First-principles data

HISS run on interstitial O near SiO2 on the (0001) and (000-1) faces of 4H-SiC, 4H-SiC (0001) Si-face/SiO2, interface 1, 7.2 Å into the 4H-SiC, charge +2 bonded to 1 C and 2 Si, charge -2 bonded to 4 Si (remark: one site in one model; shallow levels aren't counted; its depth differs with its charge) finished: thermodynamically stable charge state with EF at the 4H-SiC valence band maximum = 1 e, stable charge state at the CBM of 4H-SiC = -2 e